Within r2SCAN, ZnMg5S2Te4 (space group Cm) is found to have a calculated energy band gap of 2.33 eV.
H5NCl2 (space group Imm2) (+1.8% shear, axes [010] and [001]) was studied in DD-RSH-CAM, where its calculated energy band gap equals 9.14 eV.